* LaNiAl3 intermetallic [I4mm]: PBE bulk resistivity × MFP, basal plane 13.31 10⁻¹⁶ Ω m², ρλ product along [001] 14.58 10⁻¹⁶ Ω m², Hill-averaged Poisson ratio 0.268, longitudinal sound velocity v_l (polycrystalline) 5.575 km s⁻¹, transverse wave speed c_T in a polycrystalline solid 3.140 km s⁻¹, Θ_D (elastic) 386.9 K
* 1T-TaS2 [P-3m1]: PBE+D3(BJ) bulk resistivity × MFP, basal plane 9.654 10⁻¹⁶ Ω m², ρλ product along [001] 33.92 10⁻¹⁶ Ω m², energy difference ΔE with respect to the trigonal prismatic 2H phase 18.41 meV atom⁻¹
* NbMoCSi [P3m1], cell parameters taken from WMoCSi: PBEsol bulk resistivity × MFP, basal plane 11.24 10⁻¹⁶ Ω m², ρλ product along [001] 9.904 10⁻¹⁶ Ω m²
* hcp Cd: WC bulk resistivity × MFP, basal plane 12.60 10⁻¹⁶ Ω m², ρλ product along [001] 10.95 10⁻¹⁶ Ω m²
* titanium niobium carbide TiNbC2 [R-3m]: PBEsol bulk resistivity × MFP, basal plane 10.11 10⁻¹⁶ Ω m², ρλ product along [001] 9.684 10⁻¹⁶ Ω m²
* ordered Hf0.5Ti0.5C [P4/mmm]: PBEsol bulk resistivity × MFP, basal plane 25.62 10⁻¹⁶ Ω m², ρλ product along [001] 24.44 10⁻¹⁶ Ω m²
* hcp Sn [P63/mmc]: PBE bulk resistivity × MFP, basal plane 7.179 10⁻¹⁶ Ω m², ρλ product along [001] 6.795 10⁻¹⁶ Ω m², ΔE vs. the cubic diamond phase 62.21 meV atom⁻¹
* NiTi3 [R-3m], on the lattice of NiAl3: PBEsol bulk resistivity × MFP, basal plane 6.555 10⁻¹⁶ Ω m², ρλ product along [001] 17.00 10⁻¹⁶ Ω m²
* α-Ti [P63/mmc]: LDA (VWN) bulk resistivity × MFP, basal plane 12.25 10⁻¹⁶ Ω m², ρλ product along [001] 9.684 10⁻¹⁶ Ω m²
* body-centered tetragonal In, pressure: 8 GPa: PBE+D4 bulk resistivity × MFP, basal plane 6.298 10⁻¹⁶ Ω m², ρλ product along [001] 6.092 10⁻¹⁶ Ω m²
* NiCuAl2 [R3m]: PBE bulk resistivity × MFP, basal plane 9.961 10⁻¹⁶ Ω m², ρλ product along [001] 10.19 10⁻¹⁶ Ω m²
* ordered Hf0.5Ti0.5B [R-3m]: PBE bulk resistivity × MFP, basal plane 8.169 10⁻¹⁶ Ω m², ρλ product along [001] 8.376 10⁻¹⁶ Ω m²
* HfNbCN [R3m]: PBE bulk resistivity × MFP, basal plane 7.839 10⁻¹⁶ Ω m², ρλ product along [001] 14.27 10⁻¹⁶ Ω m²
* TiMo intermetallic [P4/mmm], cell parameters taken from TiAl: PBE bulk resistivity × MFP, basal plane 5.006 10⁻¹⁶ Ω m², ρλ product along [001] 5.288 10⁻¹⁶ Ω m²
* tantalum molybdenum nitride Ta2MoN3 [P-6m2]: PBEsol bulk resistivity × MFP, basal plane 10.84 10⁻¹⁶ Ω m², ρλ product along [001] 16.06 10⁻¹⁶ Ω m², Hill-averaged Poisson ratio 0.262, longitudinal sound velocity v_l (polycrystalline) 6.942 km s⁻¹, transverse wave speed c_T in a polycrystalline solid 3.942 km s⁻¹, Θ_D (elastic) 597.2 K
* alpha-Zr: PBEsol bulk resistivity × MFP, basal plane 14.96 10⁻¹⁶ Ω m², ρλ product along [001] 9.375 10⁻¹⁶ Ω m²